Simulation summary

[DFT-PBEsol] Ge2Sb2SeTe4 in Cm, -0.8% biaxial strain in the (001) plane: volume per atom = 29 Å³/atom